{"compound": "beta-Ga₂O₃", "space_group": "C2/m", "system": "Cu atom occupying a Ga lattice site, octahedral Ga site, neutral, 2 unpaired electrons, averaged over directions", "method": "HSE06 (partly with r2SCAN force constants) + T-matrix and Boltzmann transport", "remark": "the same calculation in r2SCAN missed its lab check; leaves out scattering by the defect's spin or reorientation", "threshold defect concentration (lowering the lattice thermal conductivity at 300 K by 10%) [cm⁻³]": 5.8e+20}
{"compound": "gas-phase reaction Ir(MeCp)(chd) → Ir(MeCp) + chd", "system": "chd: 1,3-cyclohexadiene", "method": "a collision-limit estimate on CCSD(T)//PBE0-D3(BJ) with Lindemann falloff", "remark": "not checked against measurements; the products need a change of spin", "log10 of an upper bound on the rate constant in s⁻¹ (300 °C, in 100 Pa of N2)": -21.8}
{"compound": "gaseous NiF2", "system": "10 Pa in 100 Pa of N2", "method": "unimolecular rate theory on ωB97M(2)//PBE0-D3(BJ)", "remark": "the same calculation in ωB97M-V missed its lab check on main-group rates; the program warned about an electronic state", "log10 of an upper bound on the total one-step unimolecular decomposition rate in s⁻¹ (100 °C)": -53.8, "log10 of an upper bound on the total one-step unimolecular decomposition rate in s⁻¹ (200 °C)": -40.2, "log10 of an upper bound on the total one-step unimolecular decomposition rate in s⁻¹ (300 °C)": -31.3, "log10 of an upper bound on the total one-step unimolecular decomposition rate in s⁻¹ (400 °C)": -25.1}
{"compound": "Hf substituting for one Al atom at a depth of 1.1 Å in Al-terminated Al₃Ta(110)", "method": "rev-vdW-DF2", "remark": "this method missed its lab check on pure metals", "substitution energy (Hf taken from solid Hf, Al returned to solid Al) [eV]": 0.66, "segregation energy (from the like site 4.0 Å deep, negative if this site is favored) [eV]": 0.03}
{"compound": "a-In–Ga–Zn–O with cation ratio In:Ga:Zn = 1:3:6", "system": "In atom (neighbours O at 2.06, 2.08, 2.08, 2.18 and 2.22 Å; nearest metal Zn at 2.94 Å; 6.5 Å from the defect) at an O vacancy holding one H (charge 0; as H on metal; the missing O was bonded to 1 In and 2 Zn; nearest metals Zn at 1.8 Å, In at 2.2 Å, Zn at 2.5 Å, Zn at 2.8 Å and Zn at 3.0 Å)", "method": "LAK on r2SCAN geometries", "remark": "a learned potential made the glass; it may ionize in a larger cell; this form is never the stable one in HSE06", "net s spin on the atom (in its PAW sphere) [electrons]": 0.003, "net p spin on the atom (in its PAW sphere) [electrons]": 0.000, "net d spin on the atom (in its PAW sphere) [electrons]": 0.000}
{"compound": "HfO2", "space_group": "Pca21", "system": "vacancy of Hf, charge -1, spin 1/2, about C1 symmetry, nucleus: Hf with 7 O at 1.98 to 2.27 Å, 4.59 Å from the atom with the most spin", "method": "PBEsol on HSE06 geometries", "remark": "the state is in doubt; the electron may be partly the host's own", "net spin on the atom (in its Voronoi cell) [electrons]": 0.001}
{"compound": "CH₃N(ads) → CH₃(ads) + N(ads) on the Ru(0001) surface", "method": "harmonic transition-state theory on optB88-vdW//rev-vdW-DF2", "remark": "the same calculation in rev-vdW-DF2 missed its lab check on barriers", "log10 of the forward rate constant in s⁻¹ (200 °C)": -1.8, "log10 of the forward rate constant in s⁻¹ (300 °C)": 0.9, "log10 of the forward rate constant in s⁻¹ (400 °C)": 2.8, "log10 of the backward rate constant in s⁻¹ (300 °C, per site at unit coverages)": -1.2}
{"compound": "non-polar orthorhombic (Pbcn) HfO2 with La on 12.5% of the cation sites and F on 6.25% of the anion sites", "system": "stress-free, one quasi-random Hf28La4O60F4 cell", "method": "GGA-PBEsol", "remark": "not checked against measurements", "shortest edge of the pseudocubic cell [Å]": 5.006, "middle edge of the pseudocubic cell [Å]": 5.251, "longest edge of the pseudocubic cell [Å]": 5.700}
{"compound": "α-quartz O₂Si", "space_group": "P3₂21", "system": "O–H defect pair (Oᵢ–Hᵢ), charge state +1, C1 symmetry", "method": "RPBE at r2SCAN's lattice", "distance H···O (to the nearest acceptor that the defect's H faces) [Å]": 1.639, "bond length O-H (at the defect) [Å]": 1.007}
{"compound": "clean Si(100)-p(2×2) surface with asymmetric dimers", "system": "Si atom (in ClH2Si; bonded to 2 H and Cl, and to Si of the surface) of reacted SiH2Cl2 (split into ClH2Si (on Si) and Cl (on Si)), areal coverage of 0.85 per square nanometer", "method": "r2SCAN ΔSCF on r2SCAN+rVV10 geometries", "remark": "its lab check passed, but had no case like this; other products may be lower", "core-level Si 2p3/2 binding energy (from the vacuum level of the adsorbate-free surface, calibrated to one measured line) [eV]": 106.03, "core-level Si 2p3/2 binding-energy shift (relative to the substrate's own line) [eV]": 1.78, "initial-state part of the Si 2p3/2 shift (relative to the substrate's own line) [eV]": 0.68, "final-state (screening) part of the Si 2p3/2 shift (relative to the substrate's own line) [eV]": 1.10}
{"compound": "CH3C(CH3)O adsorbed on Rh(111)", "method": "r2SCAN+rVV10//rev-vdW-DF2", "remark": "the same calculation in rev-vdW-DF2 missed its lab check; the slab's lower magnetic state isn't used", "adsorption energy (negative if bound) [eV]": -1.21, "formation energy (against CH4(g), H2O(g) and H2(g)) [eV]": 2.02}
{"compound": "O-adsorbed Ge(100) (θ = 0.8 O/nm², clean starting surface: p(2×2), buckled dimers)", "system": "removal of one surface atom as GeO(g), lateral cell area of 1.28 nm²", "method": "RPBE//r2SCAN+rVV10", "remark": "not checked against measurements; a rebuilt layer, which a real surface needn't reach; an upper bound", "removal energy (at the easiest site found, with any ligands taken from the surface) [eV]": 2.11}